{"compound": "[Mo(H2PO4)(H2O)5]²⁺ complex in water", "system": "octahedral, quartet, ligand bound by 1 phosphoryl O, protonated at phosphoryl O ×2; ligand, in any protonation state: phosphate", "method": "B3LYP-D4/C-PCM with 12 explicit outer waters", "mean Mo–O_phosphoryl distance [Å]": 2.079, "⟨r(Mo–OH2)⟩ [Å]": 2.146, "number of H-bonds donated by the solute to the outer waters": 10, "count of accepted hydrogen bonds from outer-sphere water": 3}